Simulation summary

Q: What does DD-PBE0 on HSE06 geometries give for a pair made of Mg replacing Si and a Si-on-N antisite defect (Mg_{Si}–Si_{N}) in β-trisilicon tetranitride (charge -2, spin 1/2, on the N site with 3 Si at a mean 1.74 Å, about Cs symmetry, nucleus: Si with 3 N at 1.76 to 1.78 Å and 1 Si at 2.21 Å, 2.21 Å from the atom with the most spin, mean of 2 alike) (remark: the isotropic part lacks core polarization)?
A: The isotropic ²⁹Si hyperfine coupling a is 22.2 MHz and the axial ²⁹Si hyperfine coupling b (A∥ = a + 2b) is -2.55 MHz.

Task: estimate the ωB97X-D3(BJ) result for the gas-phase protolysis AlH(CH3)2 + PH3 → Al(CH3)2(PH2) + H2.
Answer: activation entropy at 298 K and 1 bar (from separated reactants, singlet path) -155.6 J/(mol K) and zero-point contribution to the activation enthalpy (from separated reactants, singlet path) 4.1 kJ/mol

Task: estimate the PW6B95-D3(BJ)//ωB97X-D3(BJ) result for the homogeneous gas-phase protolytic reaction between TaBr2I3 and HI producing TaBrI4 and HBr (remark: the same calculation in ωB97M-V missed its lab check on transition metals' reaction enthalpies).
Answer: reaction enthalpy at 298 K 11.4 kJ/mol

Q: What does DFT-HSE06 give for a Si vacancy near the interface of HfSiO4 on Si(001) (1.8 Å into the Si from interface 1, the upper (001) face of Si against HfSiO4, at a site bonded to 4 Si) (remark: one site in one model; a metastable level; a nearby site is lower; a lower state of another sort isn't counted; the defect moves or rebonds away from this site; includes a wider rearrangement of the stack; its rebonding leaves an atom further out short of a bond; not converged with the cell's size; this method missed its lab check; includes rebonding)?
A: The vertical level above valence band of Si (charge 0 to -1) is 1.24 eV, the relaxation energy after the vertical transition (charge 0 to -1) is 0.34 eV and the mass-weighted displacement ΔQ between the charge states (0/-1) is 20.1 amu^½ Å.